Simulation summary

[r2SCAN shifted to the HSE06 gap] Ca2Ag2F7 (C2/m): α_dir(589 nm) = 17 per μm, maximum theoretical PV efficiency for a 0.5-micrometer-thick absorber (direct absorption only) = 20.7 %
[r2SCAN+rVV10 shifted to the HSE06 gap] monoclinic BaMnTe4Y (P2_1/m): α_dir(589 nm) = 14 per μm
[r2SCAN shifted to the HSE06 gap] orthorhombic EuF6K2 (Immm): α_dir(589 nm) = 13 per μm
[r2SCAN+U shifted to the HSE06 gap] Sr2ScWO6 (P21/c): α_dir(589 nm) = 13 per μm
[r2SCAN+rVV10 shifted to the HSE06 gap] orthorhombic At3Cl3Zr2 (Amm2): α_dir(589 nm) = 13 per μm
[r2SCAN+rVV10 shifted to the HSE06 gap] rhombohedral NaNpSe2 (R-3m): α_dir(589 nm) = 18 per μm
[r2SCAN shifted to the HSE06 gap] RbNaNiP2 (Cmcm): α_dir(589 nm) = 5.9 per μm, maximum theoretical PV efficiency for a 0.5-micrometer-thick absorber (direct absorption only) = 21.4 %
[r2SCAN+rVV10 shifted to the HSE06 gap] monoclinic AuIK2 (P2_1/m): α_dir(589 nm) = 17 per μm
[r2SCAN+rVV10 shifted to the HSE06 gap] KPdPaSe3 (Cmcm): α_dir(589 nm) = 12 per μm
[r2SCAN shifted to the HSE06 gap] orthorhombic Li2O6RuTe (Pnn2): α_dir(589 nm) = 30 per μm
[r2SCAN+U shifted to the HSE06 gap] Ca2BiMnO6 (P21/m): α_dir(589 nm) = 4.3 per μm
[r2SCAN+rVV10 shifted to the HSE06 gap] trigonal At6VZr (P-31m): α_dir(589 nm) = 7.6 per μm
[r2SCAN+U shifted to the HSE06 gap] tetragonal FeO6PdTe (P4_2nm): α_dir(589 nm) = 50 per μm
[r2SCAN+rVV10 shifted to the HSE06 gap] RbVS2 (C2/c): α_dir(589 nm) = 19 per μm
[r2SCAN shifted to the HSE06 gap with spin–orbit coupling] trigonal BaO6OsPb (P312): α_dir(589 nm) = 59 per μm
[r2SCAN shifted to the HSE06 gap] AgIrF5 (C2/c): α_dir(589 nm) = 4.7 per μm
[r2SCAN shifted to the HSE06 gap] rhombohedral C2CuO6Rb (R-3): α_dir(589 nm) = 12 per μm
[r2SCAN+rVV10 shifted to the HSE06 gap] triclinic BrCl6K2Re (P1): α_dir(589 nm) = 1.1 per μm
[r2SCAN+rVV10 shifted to the HSE06 gap] tetragonal Cl4Fr2I2Pd (I4/mmm): α_dir(589 nm) = 45 per μm
[r2SCAN+rVV10 shifted to the HSE06 gap] monoclinic AgCe2Na3Se6 (C2/m): α_dir(589 nm) = 21 per μm
[r2SCAN shifted to the HSE06 gap] orthorhombic Ca2F8HgNa (Pmmm): α_dir(589 nm) = 9.8 per μm
[r2SCAN shifted to the HSE06 gap] trigonal AlO6RuSr (P312): α_dir(589 nm) = 7.7 per μm
[r2SCAN+rVV10 shifted to the HSE06 gap] monoclinic RbC6HO4Cl2·2H2O (P2_1/c): α_dir(589 nm) = 4.9 per μm, maximum theoretical PV efficiency for a 0.5-micrometer-thick absorber (direct absorption only) = 20.9 %
[r2SCAN+rVV10 shifted to the HSE06 gap] monoclinic N2NiS2 (C2/m): α_dir(589 nm) = 52 per μm
[r2SCAN shifted to the HSE06 gap] AgTeO4 (C2/c): α_dir(589 nm) = 57 per μm
[r2SCAN shifted to the HSE06 gap] Li4RuIrO6 (C2): α_dir(589 nm) = 26 per μm
[r2SCAN+rVV10 shifted to the HSE06 gap] monoclinic BaSnTe2 (P2_1/c): α_dir(589 nm) = 6.6 per μm
[r2SCAN shifted to the HSE06 gap] cubic Cu3F12K4Li (Im-3m): α_dir(589 nm) = 30 per μm
[r2SCAN shifted to the HSE06 gap] monoclinic Al4O11Pu4 (Pm): α_dir(589 nm) = 21 per μm
[r2SCAN+rVV10 shifted to the HSE06 gap] triclinic C20H18Fe3N4O18 (P-1): α_dir(589 nm) = 13 per μm
[r2SCAN+rVV10 shifted to the HSE06 gap] monoclinic BaSeTe (C2): α_dir(589 nm) = 41 per μm
[r2SCAN+U shifted to the HSE06 gap] triclinic Fe13O15 (P-1): α_dir(589 nm) = 11 per μm